Calculated properties

low-density a-InGaZnO4 (ρ = 4.75 g/cm³), Ga atom (bonded to 4 O; 3.71 Å from the defect) at interstitial H (charge -1; as H on metal; nearest metals Zn at 1.6 Å, Zn at 1.7 Å, Ga at 3.7 Å, In at 3.8 Å and Zn at 3.9 Å) / r2SCAN (remark: such values missed their lab check; a learned potential made the glass; usually not the lowest form at this charge; includes a lasting rearrangement of the glass) / ⁷¹Ga quadrupolar coupling constant C_Q -9.1 MHz / asymmetry parameter η of the electric field gradient tensor 0.76